{"formula": "MgHfN2 (magnesium hafnium nitride)", "sg": "P-6", "xc": "r2SCAN meta-GGA", "volumetric mass density [g/cm3]": 5.74, "cohesive energy [eV/atom]": 5.85}
{"formula": "Li5Mo7N12 (lithium molybdenum nitride)", "sg": "C2/m", "xc": "r2SCAN meta-GGA", "volumetric mass density [g/cm3]": 6.39, "cohesive energy [eV/atom]": 5.11, "N(EF) [per eV per atom]": 0.299}
{"formula": "LaY3Ge3 (lanthanum yttrium germanide)", "sg": "R3c", "xc": "r2SCAN meta-GGA", "volumetric mass density [g/cm3]": 5.70, "energy relative to the most stable decomposition products [meV atom⁻¹]": 19, "cohesive energy [eV/atom]": 4.97, "N(EF) [per eV per atom]": 0.04}
{"formula": "Al2Te5 (aluminum telluride)", "sg": "C2/c", "xc": "rev-vdW-DF2", "volumetric mass density [g/cm3]": 4.86}
{"formula": "Ta6Mo5Pt intermetallic", "sg": "Immm", "xc": "r2SCAN meta-GGA", "volumetric mass density [g/cm3]": 14.68, "energy relative to the most stable decomposition products [meV atom⁻¹]": -28, "cohesive energy [eV/atom]": 7.11, "N(EF) [per eV per atom]": 0.45}
{"formula": "La2Hf3NTe2", "sg": "I4/mmm", "xc": "r2SCAN meta-GGA", "volumetric mass density [g/cm3]": 9.04, "cohesive energy [eV/atom]": 5.82, "N(EF) [per eV per atom]": 0.449}
{"formula": "Pt2AuAl intermetallic", "sg": "P4/nmm", "xc": "r2SCAN meta-GGA", "volumetric mass density [g/cm3]": 16.65, "cohesive energy [eV/atom]": 5.25, "N(EF) [per eV per atom]": 0.27}
{"formula": "Sr3ScAlN4 (strontium scandium aluminum nitride)", "sg": "Pnna", "xc": "r2SCAN meta-GGA", "volumetric mass density [g/cm3]": 4.27, "cohesive energy [eV/atom]": 4.76}
{"formula": "CeTaNb2C4", "sg": "R-3m", "xc": "r2SCAN meta-GGA", "volumetric mass density [g/cm3]": 9.33, "energy relative to the most stable decomposition products [meV atom⁻¹]": 34, "cohesive energy [eV/atom]": 7.48, "N(EF) [per eV per atom]": 0.39}
{"formula": "K2Ni(CN)4", "sg": "P21/c", "xc": "r2SCAN meta-GGA", "volumetric mass density [g/cm3]": 1.87, "energy relative to the most stable decomposition products [meV atom⁻¹]": 76, "cohesive energy [eV/atom]": 5.29, "measured": "density = 1.875 g/cm³"}
{"formula": "ZnV2Si21O48", "sg": "C2", "xc": "r2SCAN+rVV10", "volumetric mass density [g/cm3]": 2.79, "energy relative to the most stable decomposition products [meV atom⁻¹]": 31, "cohesive energy [eV/atom]": 6.40}
{"formula": "Ta4Pd8C (tantalum palladium carbide)", "sg": "Cmmm", "xc": "r2SCAN meta-GGA", "volumetric mass density [g/cm3]": 13.55, "cohesive energy [eV/atom]": 5.89, "N(EF) [per eV per atom]": 0.449}